DFT results

Ba<sub>2</sub>Sc<sub>2</sub>O<sub>5</sub> (barium scandium oxide) (space group P2<sub>1</sub>/c); SevenNet-l3i5 (machine-learned potential); volume 22.5 Å³ per atom
HgPbMn<sub>2</sub>Te<sub>4</sub> (mercury lead manganese telluride) (space group C2/m); PBEsol; volume 26.0 Å³ per atom